DFT results

HSE06 + spin-orbit coupling gives holes in rhombohedral barium tin niobium oxide Ba6SnNb4O18 (R-3m) a thermoelectric power at 900 K and a carrier density of 1e+18 cm⁻³ of 829 μV K⁻¹, a thermoelectric power at 900 K and a carrier density of 1e+19 cm⁻³ of 630 μV K⁻¹, a thermoelectric power at 900 K and a carrier density of 1e+20 cm⁻³ of 432 μV K⁻¹ and a thermoelectric power at 900 K and a carrier density of 1e+21 cm⁻³ of 234 μV K⁻¹.
HSE06 + spin-orbit coupling gives electrons in orthorhombic BrClSn (Pnma) a thermoelectric power at 900 K and a carrier density of 1e+18 cm⁻³ of -669 μV K⁻¹, a thermoelectric power at 900 K and a carrier density of 1e+19 cm⁻³ of -471 μV K⁻¹, a thermoelectric power at 900 K and a carrier density of 1e+20 cm⁻³ of -274 μV K⁻¹ and a thermoelectric power at 900 K and a carrier density of 1e+21 cm⁻³ of -97 μV K⁻¹.
r²SCAN + spin-orbit coupling gives holes in La2MgTiO6 (P21/c) a thermoelectric power at 900 K and a carrier density of 1e+18 cm⁻³ of 847 μV K⁻¹, a thermoelectric power at 900 K and a carrier density of 1e+19 cm⁻³ of 649 μV K⁻¹, a thermoelectric power at 900 K and a carrier density of 1e+20 cm⁻³ of 451 μV K⁻¹ and a thermoelectric power at 900 K and a carrier density of 1e+21 cm⁻³ of 259 μV K⁻¹.
r²SCAN + spin-orbit coupling predicts that holes in ScAlO3 (P21/m) has a thermoelectric power at 900 K and a carrier density of 1e+18 cm⁻³ of 874 μV K⁻¹, a thermoelectric power at 900 K and a carrier density of 1e+19 cm⁻³ of 676 μV K⁻¹, a thermoelectric power at 900 K and a carrier density of 1e+20 cm⁻³ of 477 μV K⁻¹ and a thermoelectric power at 900 K and a carrier density of 1e+21 cm⁻³ of 280 μV K⁻¹.
HSE06 + spin-orbit coupling gives holes in Ba2SrIn2As4 (C2/m) a thermoelectric power at 900 K and a carrier density of 1e+18 cm⁻³ of 51 μV K⁻¹, a thermoelectric power at 900 K and a carrier density of 1e+19 cm⁻³ of 422 μV K⁻¹, a thermoelectric power at 900 K and a carrier density of 1e+20 cm⁻³ of 256 μV K⁻¹ and a thermoelectric power at 900 K and a carrier density of 1e+21 cm⁻³ of 96 μV K⁻¹.
HSE06 + spin-orbit coupling gives electrons in beta′-MoO3 (P21/c) a thermoelectric power at 900 K and a carrier density of 1e+18 cm⁻³ of -690 μV K⁻¹, a thermoelectric power at 900 K and a carrier density of 1e+19 cm⁻³ of -492 μV K⁻¹, a thermoelectric power at 900 K and a carrier density of 1e+20 cm⁻³ of -295 μV K⁻¹ and a thermoelectric power at 900 K and a carrier density of 1e+21 cm⁻³ of -114 μV K⁻¹.
HSE06 + spin-orbit coupling predicts that electrons in corundum-type In2O3 has a thermoelectric power at 900 K and a carrier density of 1e+18 cm⁻³ of -436 μV K⁻¹, a thermoelectric power at 900 K and a carrier density of 1e+19 cm⁻³ of -243 μV K⁻¹ and a thermoelectric power at 900 K and a carrier density of 1e+20 cm⁻³ of -88 μV K⁻¹.
r²SCAN + spin-orbit coupling gives holes in orthorhombic barium thorium selenide Ba3ThSe7 (Imm2) (remark: The undoped crystal's own electrons and holes change the coefficient by 10 μV/K or more up to 10¹⁹ per cm³ at 900 K, and the second set's often at heavier doping and lower temperature too. Those values hang on the gap, and on giving electrons and holes the same relaxation time. r2SCAN usually makes a gap too narrow. HSE06 gives these bands a gap of 1.72 eV) a thermoelectric power at 900 K and a carrier density of 1e+18 cm⁻³ of 153 μV K⁻¹, a thermoelectric power at 900 K and a carrier density of 1e+19 cm⁻³ of 549 μV K⁻¹, a thermoelectric power at 900 K and a carrier density of 1e+20 cm⁻³ of 362 μV K⁻¹ and a thermoelectric power at 900 K and a carrier density of 1e+21 cm⁻³ of 169 μV K⁻¹.